DFT results

formula, space group, theory, mean bond length at the S site for 5-fold coordination [Å]
Zr6Se3S, Amm2, r²SCAN+D3(BJ), 2.651